Calculated properties

| Formula | Space group | System | Method | Remark | Result |
|---|---|---|---|---|---|
| a-In-Zn-O (cation ratio In:Zn = 1:2) | - | Zn atom (bonded to 5 O; 2.48 Å from the defect) at interstitial H (charge -1; as a hydroxyl; nearest metals Zn at 2.5 Å, In at 2.8 Å, Zn at 2.9 Å, Zn at 3.1 Å and In at 3.1 Å) | HSE06 on r2SCAN geometries | such values missed their lab check; a learned potential made the glass; it may ionize in a larger cell; metals trap two of the electrons, and in HSE06 such forms are almost never as stable as charge +1 | ⁶⁷Zn C_Q 10.3 MHz |
| hydrogen interstitial defect in amorphous In-Sn-Zn oxide of metal composition In:Sn:Zn = 1:1:1 | - | 150-atom supercell, sample 4 | DD-PBE0 + transition-state theory with r2SCAN prefactors | a learned potential made the glass; the activation energy is too high, to judge by measurements on In-Ga-Zn oxides | diffusion activation energy of the defect (charge state +1, 100–400 °C) 1.32 eV; common logarithm of the pre-exponential diffusion constant D₀ in cm² s⁻¹, charge state +1, 100 to 400 °C -1.1 |
| GaInO$_{4}$Zn | P2/m | tungsten–vacancy complex ($\mathrm{W_{In}}$–$\mathrm{v_{Zn}}$), cation-ordered model, 6-fold O-coordinated In site, mean neighbour distance 2.19 Å, spin moment 1 μB at charge +2 and 0 μB at charge +1 | r2SCAN meta-GGA | one charge would lose its carrier to a band | mass-weighted structural difference ΔQ = (Σ m$_{i}$ ΔR_i²)^½ between charge states +2 and +1 1.14 amu^½ Å; peak atomic displacement for the +2/+1 charge-state pair 0.07 Å |
| HCOO on Mo(321) precovered with 1.2 ethylbenzene molecules per nm² | - | 1.67 nm² cell, PhEt: ethylbenzene | rev-vdW-DF2 | - | q$_{ads}$ (Bader) -0.73 e; Δφ on adsorption 0.02 eV; highest harmonic wavenumber of the adsorbate 2952 1/cm |
| one S atom on free-standing monolayer 1H-WSe2 with one Se vacancy in the upper face | - | where it lands from above | HSE06-D3(BJ) on r2SCAN+rVV10 geometries | - | computed occupied–unoccupied gap at the Brillouin-zone centre (80-atom periodic sheet) 2.02 eV |
| unsupported 8-cation-layer (011) slab cleaved from ferroelectric o-ZrO$_{2}$ (Pca21) | - | spontaneous polarization along c, positive termination gains 1 F⁻ and negative termination gains 1 H⁺, both per 38 Å² | HSE06 on r2SCAN+rVV10 geometries | not checked against measurements; the bare film is only metastable; sensitive to the arrangement of H | ΔIP vs. bare film (bulk VBM reference, mean of both surfaces) 1.16 eV |
| HCO(ads) on C$_{2}$H$_{5}$-precovered Ru(0001) with a C$_{2}$H$_{5}$ areal density of 4.9 × 10^14 cm⁻² | - | in-plane cell area 1.02 nm² | rev-vdW-DF2 | this method missed its lab check on clean surfaces; the layer has a lower arrangement that the search missed; the search may have missed a lower arrangement of the layer | ΔE$_{form}$ with CH$_{4}$, H$_{2}$O and H$_{2}$ gases as the energy reference 1.22 eV |
| the gas-phase ligand exchange ScBr3 + Al(N(CH3)2)3 → Sc(N(CH3)2)Br2 + Al(N(CH3)2)2Br | - | - | ωB97X-D3(BJ) | - | length of the reacting Sc–Br bond in the first reactant 2.41 Å; MBO(Sc–Br) for the reacting bond in the first reactant 1.12; q$_{Hirshfeld}$(Sc) in the first reactant 0.59 e; d(Al–N) of the reacting bond in the second reactant 1.78 Å; second-reactant Mayer bond order for the Al–N bond that undergoes reaction 1.11; charge on the aluminum centre in the second reactant by Hirshfeld partitioning 0.58 e |
| reaction 2 Ni(CH2CHCH2)2(g) + 13/2 [AlH(CH3)2]2(g) → Ni2Al3(s) + 4 Al(CH2CHCH2)(CH3)2(g) + 6 Al(CH3)3(g) + 13/2 H2(g) | - | - | r2SCAN+rVV10//rev-vdW-DF2 | this method missed its lab check, putting depositions too far uphill | electronic reaction energy ΔE$_{r}$ -0.16 eV; reaction free energy at 200 °C with each gas at 1 bar -5.96 eV; reaction free energy at 300 °C with each gas at 1 bar -7.08 eV; reaction free energy at 400 °C with each gas at 1 bar -8.20 eV |
| tin in place of an tungsten atom in amorphous WSi$_{2}$ | - | site average | RPBE on r2SCAN geometries | not checked against measurements; a learned potential made the glass | site-substitution energy against elemental bulk Sn and W 2.48 eV |
| CoAl(001)/PbTiO$_{3}$(001)/CoAl(001) capacitor (P4mm film, Co-terminated electrodes) under short-circuit boundary conditions | - | 16 cation layers, TiO$_{2}$ below, PbO above, CsCl-type CoAl lattice-matched to the film, abrupt interfaces, monodomain | RPBE on r2SCAN+rVV10 geometries | not checked against measurements | E$_{up}$ − E$_{down}$ per unit area -0.06 J/m² |
| Na$_{2}$Si$_{2}$O$_{5}$ with an amorphous structure | - | one He atom, at one cell's bottleneck, in a ring of 3 Na, 2 Si and 5 O atoms, centred 1.96 Å from the nearest atom of the undisturbed glass, closest contact He to Na 2.12 Å | rev-vdW-DF2 on r2SCAN+rVV10 geometries | not checked against measurements; a learned potential made the glass | E$_{TS}$ − E$_{gas}$ for permeation (TS: highest point of the easiest path through the glass, gas: free-gas reference state) 0.48 eV; energy barrier for diffusion along the easiest path through the glass (highest point minus lowest-energy site) 0.51 eV |
| alpha-Al2O3 | R-3c | F on O's site next to Mg on Al's site, charge -1, spin 1/2, about C1 symmetry, nucleus: F with 1 Al at 1.73 Å and 1 Mg at 1.94 Å, part of the defect, 2.62 Å from the atom with the most spin | PBEsol on HSE06 geometries | this charge is never the stable one; in a test radical the isotropic part was over 25% off the all-electron value | isotropic ¹⁹F hyperfine coupling constant 1543 MHz; anisotropic ¹⁹F hyperfine constant b (A∥ = a + 2b) 120 MHz |
| a bilayer of boron phosphide on WSSe (Se-W-S from the bottom) in AbA Bc stacking | - | sites lettered from the bottom, anions in capitals, strained to a common lattice | rev-vdW-DF2 with spin-orbit coupling | not checked against measurements | valence band maximum at the K point with respect to the top-surface vacuum level -5.356 eV; proportion of the valence-band-edge state localised in layer 1 from the bottom 2 %; proportion of the valence-band-edge state localised in layer 2 from the bottom 98 %; E$_{CBM}$(K) − E$_{vac}$ (top side) -4.501 eV; layer 1 contribution to the CBM (layers counted from the bottom) 14 %; layer 2 contribution to the CBM (layers counted from the bottom) 86 % |
| amorphous 1:3:6 indium-gallium-zinc oxide | - | O atom (bonded to 1 Ga and 2 Zn; 2.96 Å from the defect) at interstitial H (charge -1; as a hydroxyl; nearest metals Zn at 2.6 Å, Zn at 2.6 Å, Zn at 2.6 Å, Ga at 2.6 Å and Zn at 2.8 Å) | HSE06 on r2SCAN geometries | such values missed their lab check; a learned potential made the glass; it may ionize in a larger cell; metals trap two of the electrons, and in HSE06 such forms are almost never as stable as charge +1; includes a lasting rearrangement of the glass | ¹⁷O quadrupole coupling C_Q (eQV_zz/h) 4.90 MHz |
| gas-phase ion-pair formation e⁻ + W(CO)4(py) → W(CO)3(py)⁻ + CO⁺ + e⁻ | - | py: pyridine | PBE0-D3(BJ)//ωB97X-D3(BJ) | not checked against measurements | 0 K thermochemical limit for the reaction 14.09 eV |
| SiH2(NHtBu)2 adsorbed on fluorinated bixbyite Y2O3(111), with 3.1 bridging F per nm² | - | molecular adsorption, coverage 0.52 nm⁻² | RPBE-D3//r2SCAN+rVV10 | not checked against measurements | adsorption energy E$_{ads}$ (negative = exothermic) -1.70 eV |
| [TiO(C$_{2}$H$_{4}$NO$_{2}$)$_{2}$(OH)]⁻(aq) | - | distorted octahedral, singlet, ligand bound by 2 amine N and 2 carboxyl O; ligand, in any protonation state: glycinate | ωB97M-V/SMD//B3LYP-D4 with no outer waters | - | minimum Wiberg bond order between Ti and a carboxyl O of the ligand 0.37; highest Wiberg bond index for coordination of the ligand's carboxyl oxygen to titanium 0.46; lowest Wiberg bond order from titanium to the ligand's amine N 0.17; maximum Ti–N_amine Wiberg bond order to the ligand 0.35; Ti–oxo Wiberg bond index 1.83; Ti–OH Wiberg bond index 0.79 |
| bare Ag(111) | - | ordered monolayer of the carboxylic acid C7H5F9O2 (R-COOH → RCOO* + ½ H2, R = 1H,1H,2H,2H-perfluorohexyl), 2.32 molecules per nm², 1 per cell | rev-vdW-DF2 | this kind of calculation missed its lab check; such tilts were far too large | chain tilt with respect to the substrate normal 76 deg |
| interstitial H near the interface of h-BN on monolayer WSe2 | - | 3.3 Å into the h-BN from interface 2, bonded to 1 N at charge +1, bonded to 2 B at charge -1 | HSE06+D3(BJ) | one site in one model | net spin moment, q = 0 1 Bohr magnetons; shortest bond length of the H atom, to B, charge state 0 1.376 Å; IAO charge on the hydrogen atom (q = 0) 0.12 e; max. Hirshfeld spin per atom (H, q = 0) 0.29 Bohr magnetons |
| Ge$_{4}$S$_{3}$Se | P$\bar{1}$ | tin replacing sulfur ($\mathrm{Sn_{S}}$), ordered-alloy cell, site 2i, Ge coordination number 3, mean interatomic distance to these Ge atoms 2.43 Å | DD-RSH-CAM | a charge may not be stable | spectral width of the emission at T = 300 K (h⁺ capture, initial q = -1) 0.27 eV |
| alpha-quartz O$_{2}$Si | P3$_{2}$21 | germanium–sulfur complex ($\mathrm{Ge_{Si}}$–$\mathrm{S_{O}}$), charge -1, spin 1/2, about C1 symmetry, nucleus: O with 2 Si at 1.61 Å, 3.42 Å from the atom with the most spin | r2SCAN on HSE06 geometries | a lower, rearranged state exists; in a test radical the isotropic part was over 25% off the all-electron value | a$_{iso}$(¹⁷O) -9.57 MHz; ¹⁷O dipolar hyperfine coupling T (A∥ = a$_{iso}$ + 2T) -0.97 MHz |
| cubic zinc-blende Zn$_{0.67}$Mg$_{0.33}$O with Si substituted on 2.08% of the cation sites and 2.08% of the cation sites left vacant for charge compensation | - | zero external stress, random alloy modelled by one Zn$_{30}$Mg$_{16}$SiO$_{48}$ SQS | r2SCAN meta-GGA | not checked against measurements | a lattice parameter 4.550 Å |
| α-AlF$_{3}$ | R$\bar{3}$c | platinum replacing aluminum ($\mathrm{Pt_{Al}}$) | HSE06 hybrid DFT | this charge state isn't settled | distance between Pt and its nearest neighbor F in the +2 charge state 1.87 Å; off-centre displacement of the Pt atom at charge +2 0.00 Å; distance between Pt and its nearest neighbor F in the +1 charge state 1.91 Å; off-centre displacement of the Pt atom at charge +1 0.00 Å; distance between Pt and its nearest neighbor F in the 0 charge state 1.96 Å; off-centre displacement of the Pt atom at charge 0 0.00 Å |